Computed values

HSE06 predicts that a (101) film of Ca₃La₄ (roughly 11 Å in thickness, a {771} face of the cubic parent, outermost calcium substituted with lithium) has a calculated E_gap of 0.00 eV.
HSE06 predicts that the (100) facet of Gd₂BiO₂ in I4/mmm (7.7 Å thick film) has a calculated E_gap of 0.00 eV.
HSE06 gives the (010) surface of BiSO3F in P21/m (14.2 Å film) a calculated E_gap of 4.28 eV.
GW (G0W0@r2SCAN) gives a sheet of Sb₄STe₅ in Cm (1 monolayer) a calculated E_gap of 1.21 eV.
MS-B86bl gives Rb₂MgClBr₃ in Immm a calculated E_gap of 4.86 eV.
HSE12 gives the (112̄0) facet of Na₄AgCl₅ in R3̄m (5.9 Å thick film) a calculated E_gap of 4.43 eV.
HSE06 gives ZnSn₃Te₄ in P4/mmm a calculated E_gap of 0.00 eV.
WC predicts that the (100) facet of HfRu₂Si₂ in I4/mmm (8.1 Å thick film) has a calculated E_gap of 0.00 eV.
HSE06 predicts that IrCo₈ in I4/mmm has a calculated E_gap of 0.00 eV.
r2SCAN gives the (010) facet of ZrTi₂Nb₆ in C2/m (6.9 Å thick film) a calculated E_gap of 0.00 eV.
HSE06 gives a sheet of lithium fluorosulfonate in C2/m (2 layers thick) a calculated E_gap of 8.08 eV.
HSE12s predicts that a sheet of TaSn₃S₂Se₆ in P2/m (1 monolayer) has a calculated E_gap of 0.00 eV.
r2SCAN gives the (100) facet of ScTiTaO₆ in P4₂nm (4.7 Å thick film) a calculated E_gap of 3.85 eV.
HSE06 gives LiAg₃Cu₂P₂S₈ in C2 a calculated E_gap of 2.68 eV.
HISS gives InGa₄P₄Sb in Imm2 a calculated E_gap of 1.05 eV.
HSE06 gives CdSnPAs in I212121 a calculated E_gap of 0.71 eV.
HSE06 predicts that the (101̄0) facet of Na₃Sr₃Sb₂Bi in P6̄2m (7.1 Å thick film) has a calculated E_gap of 0.66 eV.
HSE06 predicts that Ru3As2 in P-3m1 has a calculated E_gap of 0.00 eV.
HSE06 predicts that the (101) surface of Sc2O in I41/amd (11.9 Å film) has a calculated E_gap of 0.00 eV.
HSE12s gives the (100) facet of RuAl₈ in I4/mmm (12.6 Å thick film) a calculated E_gap of 0.00 eV.
r2SCAN+D3(BJ)-ATM predicts that the (001) facet of WAg in Cmme (9.3 Å thick film) has a calculated E_gap of 0.00 eV.
HSE06 gives CsGaSe₂ in C2/c a calculated E_gap of 3.47 eV.
WC gives MgIrLi₂ in Fmmm a calculated E_gap of 0.00 eV.
HSE06+D3(BJ) predicts that a sheet of Ni₅SiSe₂ in I4/mmm (2 layers thick) has a calculated E_gap of 0.00 eV.
N12-SX gives a (0001) film of TaRu₃ (≈9 Å thick, Ru → Rh substitution at the outermost Ru sites) a calculated E_gap of 0.00 eV.
r2SCAN gives TaNi₆Al in P4/mmm a calculated E_gap of 0.00 eV.
vdW-DF predicts that a (100) film of HfAgZn (about 8 Å thick (on the ordered crystal's own axes), with Cu for the outermost Ag) has a calculated E_gap of 0.00 eV.
HSE12 gives a (11-20) film of LaY₄Al₂ (approximately 8 Å thick, indexed in the ordered unit cell, with In on the outermost Al sites) a calculated E_gap of 0.00 eV.
BLYP predicts that Ba4Ir2AlGa in Pm has a calculated E_gap of 0.00 eV.
vdW-DF2 predicts that TaNbSn₂S₄Se₄ in P1̄ has a calculated E_gap of 0.00 eV.
HSE06 gives Zr₃S₂ in Fmmm a calculated E_gap of 0.00 eV.
PBEsol predicts that the (112̄0) facet of NiAgAl₃ in R3m (5.7 Å thick film) has a calculated E_gap of 0.00 eV.